Calculated properties

We ran harmonic transition-state theory on rev-vdW-DF2 on the reaction MoH2Cp2* + O* → MoH2(Cp)* + cyclo[CH(O)CHCHCHCH]* on Mo(111) (remark: this method missed its lab check on barriers; an adsorbate's ring lies on the surface, and has nearly left its metal; the barrier may be far too high, as the path may not begin at the reactant's lowest pose; DFT didn't follow the whole path) and found that its 200 °C forward rate constant per site at unit coverages, log10(k/s⁻¹) is -10.7, its 300 °C forward rate constant per site at unit coverages, log10(k/s⁻¹) is -6.5 and its 400 °C forward rate constant per site at unit coverages, log10(k/s⁻¹) is -3.6.

When an O atom (bonded to 4 Ga; 2.59 Å from the defect) at an O vacancy (charge +2; the missing O was bonded to 3 Ga; nearest metals Ga at 1.9 Å, Ga at 1.9 Å, Ga at 2.0 Å, Ga at 3.1 Å and Ga at 3.2 Å) in amorphous Ga2O3 is calculated with HSE06 on r²SCAN geometries (remark: such values missed their lab check; a learned potential made the glass), the NQCC C_Q for ¹⁷O is -3.95 MHz.

We ran HSE06 on r²SCAN geometries on a Zn atom (bonded to 3 O; to 4 O without the defect; 1.44 Å from the defect) at an O vacancy (charge 0; the missing O was bonded to 2 In and 2 Zn; nearest metals Zn at 1.4 Å, In at 1.8 Å, Zn at 1.9 Å, In at 2.5 Å and In at 3.5 Å) in amorphous 2:1:3 indium-gallium-zinc oxide (remark: such values missed their lab check; a learned potential made the glass) and found that its ⁶⁷Zn quadrupolar coupling constant C_Q is -16.1 MHz.

We ran HSE06 on the C-Y pair (C_O–Y_Al) in alpha-Al2O3 (R-3c, rhombohedral) (charge +3, spin 1/2, about C1 symmetry, nucleus: O with 3 Al at 1.81 to 1.92 Å and 1 Y at 2.48 Å, 2.6 Å from the atom with the most spin) and found that its ¹⁷O principal hyperfine coupling constant (smallest in magnitude) is -3.82 MHz, its intermediate-magnitude principal value of the ¹⁷O hyperfine tensor is -4.13 MHz, its largest-magnitude principal value of the ¹⁷O hyperfine tensor is -15.3 MHz and its core spin-polarisation contribution to A_iso(¹⁷O) is 2.60 MHz.

When a Zn atom (bonded to 3 O; to 4 O without the defect; 1.80 Å from the defect) at an O vacancy (charge +2; the missing O was bonded to 1 Ga and 2 Zn; nearest metals Zn at 1.8 Å, Zn at 1.8 Å, Ga at 2.9 Å, Zn at 3.1 Å and Zn at 3.5 Å) in amorphous Ga-Zn mixed oxide with a molar Ga-to-Zn ratio of 1:5 is calculated with LAK on r²SCAN geometries (remark: such values missed their lab check; a learned potential made the glass), the ⁶⁷Zn quadrupolar coupling constant C_Q is 48.9 MHz.

When monoclinic (P21/c) ZrO2 (clamped to the polar phase's (101) plane at +3% biaxial strain, in its own lowest orientation) is calculated with HSE06 on r²SCAN+rVV10 geometries (remark: not checked against measurements), the energy relative to the polar o-phase (Pca2_1) film is -62.2 meV per formula unit.

We ran DD-PBE0 on HSE06 geometries on the S-Ti pair (S_C–Ti_Si) in 4H-SiC (P63mc, hexagonal) (4H polytype, charge +1, spin 1/2, on the quasi-cubic site of C and the quasi-cubic site of Si, about Cs symmetry, nucleus: Ti with 4 C at 1.97 to 2.40 Å, 1 S at 2.39 Å and 1 Si at 2.64 Å, part of the defect and with the most spin) (remark: transition-metal guests' couplings missed their lab check; not fully relaxed; much of the isotropic part may be the PAW potential's error; the orbital term is left out, and may be large) and found that its isotropic part of the ⁴⁷Ti hyperfine tensor is 29.6 MHz.

When the aqueous cleavage of the Si-Si bond of SiH(OSiH3)(SiH3)-SiH3 (a cluster model of silicon's native oxide) by water (helped by NH3) (3 further explicit waters, etchant at 1 mol/L, associative path) is calculated with ωB97M-V/C-PCM//B3LYP-D4 (remark: this method missed its lab check), the overall free-energy barrier ΔG‡ (25 °C, largest climb from the reactants or any earlier minimum) is 60.8 kJ/mol and the log10(k_Eyring/s⁻¹) per bond at 25 °C with 1 mol/L etchant is 2.1.

When the S-Zr pair (S_O–Zr_Hf) in monoclinic HfO2 (charge -1, spin 1/2, on the O site with 3 Hf at a mean 2.08 Å, about C1 symmetry, nucleus: Hf with 7 O at 2.05 to 2.25 Å, 3.3 Å from the atom with the most spin) is calculated with PBEsol on HSE06 geometries, the Voronoi atomic spin population ρ is 0.038 electrons.

We ran r²SCAN+rVV10 on the band of the antisymmetric deformation of CH3 bonded to Si (6 modes per cell) at the reacting site after the step Ge-H* + SiMe3(NMe2) → Ge-SiMe3* + HNMe2 on Ge(111), with one H on each top Ge atom (1.2 nm² cell) (remark: the product may have lower forms) and found that its intensity-weighted mean harmonic frequency is 1449 cm^-1 and its harmonic wavenumber ν̃ of the deuterated analogue (D instead of H) is 1045 cm^-1.

When the TiSi(210) slab with one H atom substituted at the Si site 5.0 Å below its Si/Ti-terminated surface (axes b < c < a, H sits at the side of the vacancy, whose formation is included) is calculated with r²SCAN+rVV10 on rescaled rev-vdW-DF2 geometries (remark: the same calculation in rev-vdW-DF2 missed its lab check on pure metals), the defect formation energy of substitutional H at Si site, referenced to gaseous ½ H2 and elemental solid Si is 1.94 eV.

When a ferroelectric Pca2_1 HfO2(001) film sandwiched between Mo(110) electrodes under short-circuit conditions (8 cation planes thick, bcc Mo strained to fit the film, abrupt single-domain model, polarization counted from cubic fluorite, with 1/2 O added for each outermost cation at its top interface, polarized away from the top interface) is calculated with RPBE on r²SCAN+rVV10 geometries (remark: not checked against measurements), the ΔΦBn (top interface, vs. stoichiometric interface) is -0.16 eV.